TaBe$_{12}$ (space group I4/mmm, No. 139), r2SCAN structure by r²SCAN + Boltzmann transport with a constant mean free path (remark: this method missed its lab check) → Hall carrier density at 295 K from the absolute value of the average Hall coefficient 3.09 ×10²² cm⁻³, Hall mobility per nm of mean free path at 295 K 1.29 cm²/Vs
Mg$_{5}$Hg$_{3}$ (space group P6$_{3}$/mcm, No. 193), r2SCAN structure by r²SCAN + Boltzmann transport with a constant mean free path (remark: this method missed its lab check) → Hall carrier density at 295 K from the absolute value of the average Hall coefficient 1.38 ×10²² cm⁻³, Hall mobility per nm of mean free path at 295 K 2.65 cm²/Vs
D024 HfPd3 (space group P63/mmc), r2SCAN structure by r²SCAN + Boltzmann transport with a constant mean free path (remark: this method missed its lab check; the bands' parts of the mean Hall coefficient nearly cancel, so unequal scattering could change even its sign) → Hall carrier density at 295 K from the absolute value of the average Hall coefficient 1.72 ×10²² cm⁻³, Hall mobility per nm of mean free path at 295 K 0.981 cm²/Vs
HfV$_{2}$H$_{4}$ (space group I4$_{1}$/a, No. 88), r2SCAN structure by LAK + Boltzmann transport with a constant mean free path (remark: the same calculation in r2SCAN missed its lab check) → Hall carrier density at 295 K from the absolute value of the average Hall coefficient 8.61 ×10²² cm⁻³, Hall mobility per nm of mean free path at 295 K 0.511 cm²/Vs
lanthanum hexaboride (space group Pm-3m, No. 221), r2SCAN structure by LAK + Boltzmann transport with a constant mean free path (remark: the same calculation in r2SCAN missed its lab check) → Hall carrier density at 295 K from the absolute value of the average Hall coefficient 3.38 ×10²² cm⁻³, Hall mobility per nm of mean free path at 295 K 1.13 cm²/Vs
SrMgIn$_{3}$ (space group I-4m2, No. 119), r2SCAN structure by HSE06 + Boltzmann transport with a constant mean free path (remark: the same calculation in r2SCAN missed its lab check; so anisotropic that a polycrystal's value can lie far from the mean) → Hall carrier density at 295 K from the absolute value of the average Hall coefficient 8.14 ×10²² cm⁻³, Hall mobility per nm of mean free path at 295 K 0.303 cm²/Vs
Zr$_{5}$Pb$_{3}$Sn (space group P6$_{3}$/mcm, No. 193), r2SCAN structure by HSE06 + Boltzmann transport with a constant mean free path (remark: the same calculation in r2SCAN missed its lab check; so anisotropic that a polycrystal's value can lie far from the mean) → Hall carrier density at 295 K from the absolute value of the average Hall coefficient 4.65 ×10²² cm⁻³, Hall mobility per nm of mean free path at 295 K 0.570 cm²/Vs
La$_{4}$Si$_{4}$I$_{3}$ (space group C2/m, No. 12), r2SCAN structure, axes b < c < a by PBEsol + Boltzmann transport with a constant mean free path (remark: the same calculation in r2SCAN missed its lab check; without dispersion, so weakly bound layers or chains may lie too far apart; may not be converged; so anisotropic that a polycrystal's value can lie far from the mean) → Hall carrier density at 295 K from the absolute value of the average Hall coefficient 0.378 ×10²² cm⁻³, Hall mobility per nm of mean free path at 295 K 2.29 cm²/Vs
LaRhIn (space group P-62m, No. 189), r2SCAN structure by LAK + Boltzmann transport with a constant mean free path (remark: the same calculation in r2SCAN missed its lab check) → Hall carrier density at 295 K from the absolute value of the average Hall coefficient 24.1 ×10²² cm⁻³, Hall mobility per nm of mean free path at 295 K 0.143 cm²/Vs
YCoSi$_{2}$ (space group Cmcm, No. 63), r2SCAN structure, axes c < a < b by HSE06 + Boltzmann transport with a constant mean free path (remark: the same calculation in r2SCAN missed its lab check; so anisotropic that a polycrystal's value can lie far from the mean) → Hall carrier density at 295 K from the absolute value of the average Hall coefficient 4.49 ×10²² cm⁻³, Hall mobility per nm of mean free path at 295 K 1.08 cm²/Vs
La$_{2}$MgNi$_{2}$ (space group P4/mbm, No. 127), r2SCAN structure by PBEsol + Boltzmann transport with a constant mean free path (remark: the same calculation in r2SCAN missed its lab check) → Hall carrier density at 295 K from the absolute value of the average Hall coefficient 8.26 ×10²² cm⁻³, Hall mobility per nm of mean free path at 295 K 0.431 cm²/Vs
cubic NiP2 (space group Pa-3), r2SCAN structure by r²SCAN + Boltzmann transport with a constant mean free path (remark: this method missed its lab check; its Fermi surface is small, so slight doping could change this greatly; it has a gap, or nearly one, in some functional, so may be no metal) → Hall carrier density at 295 K from the absolute value of the average Hall coefficient 0.0264 ×10²² cm⁻³, Hall mobility per nm of mean free path at 295 K 11.1 cm²/Vs
CaAuBi (space group P6$_{3}$mc, No. 186), r2SCAN structure by r²SCAN with spin–orbit coupling + Boltzmann transport with a constant mean free path (remark: the same calculation in r2SCAN missed its lab check; without dispersion, so weakly bound layers or chains may lie too far apart; its Fermi surface is small, so slight doping could change this greatly; the mean Hall coefficient's sign depends on the scattering that is assumed; so anisotropic that a polycrystal's value can lie far from the mean) → Hall carrier density at 295 K from the absolute value of the average Hall coefficient 0.100 ×10²² cm⁻³, Hall mobility per nm of mean free path at 295 K 3.67 cm²/Vs
LaRh2B2C (space group I4/mmm), r2SCAN structure by PBEsol + Boltzmann transport with a constant mean free path (remark: the same calculation in r2SCAN missed its lab check) → Hall carrier density at 295 K from the absolute value of the average Hall coefficient 2.87 ×10²² cm⁻³, Hall mobility per nm of mean free path at 295 K 1.58 cm²/Vs
Li$_{2}$AuSn (space group F-43m, No. 216), r2SCAN structure by r²SCAN with spin–orbit coupling + Boltzmann transport with a constant mean free path (remark: the same calculation in r2SCAN missed its lab check) → Hall carrier density at 295 K from the absolute value of the average Hall coefficient 2.50 ×10²² cm⁻³, Hall mobility per nm of mean free path at 295 K 2.01 cm²/Vs
MgNi$_{2}$Sn (space group Fm-3m, No. 225), r2SCAN structure by LAK + Boltzmann transport with a constant mean free path (remark: the same calculation in r2SCAN missed its lab check) → Hall carrier density at 295 K from the absolute value of the average Hall coefficient 9.33 ×10²² cm⁻³, Hall mobility per nm of mean free path at 295 K 0.811 cm²/Vs
gamma-MoC (space group P-6m2), r2SCAN structure by PBEsol + Boltzmann transport with a constant mean free path (remark: the same calculation in r2SCAN missed its lab check) → Hall carrier density at 295 K from the absolute value of the average Hall coefficient 1.46 ×10²² cm⁻³, Hall mobility per nm of mean free path at 295 K 2.61 cm²/Vs
Y$_{3}$Ni$_{4}$B$_{4}$C$_{3}$ (space group I4/mmm, No. 139), r2SCAN structure by PBEsol + Boltzmann transport with a constant mean free path (remark: the same calculation in r2SCAN missed its lab check) → Hall carrier density at 295 K from the absolute value of the average Hall coefficient 1.12 ×10²² cm⁻³, Hall mobility per nm of mean free path at 295 K 2.81 cm²/Vs
silver, r2SCAN structure by HSE06 + Boltzmann transport with a constant mean free path (remark: the same calculation in r2SCAN missed its lab check) → Hall carrier density at 295 K from the absolute value of the average Hall coefficient 8.98 ×10²² cm⁻³, Hall mobility per nm of mean free path at 295 K 0.813 cm²/Vs
BaNi2P4 (space group I4/mmm), r2SCAN structure by HSE06 + Boltzmann transport with a constant mean free path (remark: the same calculation in r2SCAN missed its lab check) → Hall carrier density at 295 K from the absolute value of the average Hall coefficient 0.776 ×10²² cm⁻³, Hall mobility per nm of mean free path at 295 K 3.68 cm²/Vs
D024 ZrPd$_{3}$ (space group P6$_{3}$/mmc, No. 194), r2SCAN structure by PBEsol + Boltzmann transport with a constant mean free path (remark: the same calculation in r2SCAN missed its lab check) → Hall carrier density at 295 K from the absolute value of the average Hall coefficient 1.25 ×10²² cm⁻³, Hall mobility per nm of mean free path at 295 K 1.41 cm²/Vs
LaCu$_{2}$Si$_{2}$ (space group I4/mmm, No. 139), r2SCAN structure by HSE06 + Boltzmann transport with a constant mean free path (remark: the same calculation in r2SCAN missed its lab check) → Hall carrier density at 295 K from the absolute value of the average Hall coefficient 1.81 ×10²² cm⁻³, Hall mobility per nm of mean free path at 295 K 2.26 cm²/Vs
ZrNi$_{2}$Si$_{2}$ (space group I4/mmm, No. 139), r2SCAN structure by PBEsol + Boltzmann transport with a constant mean free path (remark: the same calculation in r2SCAN missed its lab check) → Hall carrier density at 295 K from the absolute value of the average Hall coefficient 8.73 ×10²² cm⁻³, Hall mobility per nm of mean free path at 295 K 0.742 cm²/Vs
WNiP (space group P-62m, No. 189), r2SCAN structure by r²SCAN with spin–orbit coupling + Boltzmann transport with a constant mean free path (remark: the same calculation in r2SCAN missed its lab check) → Hall carrier density at 295 K from the absolute value of the average Hall coefficient 1.29 ×10²² cm⁻³, Hall mobility per nm of mean free path at 295 K 2.74 cm²/Vs